(100) Sc4BiTe3 surface [#139] by r²SCAN+rVV10 => γ_surf 0.6 J m⁻²
Ru6CoSi [#123] by r²SCAN => theoretical bandgap 0.0 eV